Simulation summary

Compound & Space group & Functional & Result \\
\hline
YBiSb4O8BrCl & I4mm, No. 107 & SevenNet-0 (machine-learned potential) & polycrystalline transverse sound velocity 1.971 km/s; θ_D from the mean sound velocity 256.7 K \\
Pd2SnP & Pnma, No. 62 & HSE06 & near-Fermi-level density of states (DOS, window half-width ≈ 0.4 eV) 0.220 states/eV per atom \\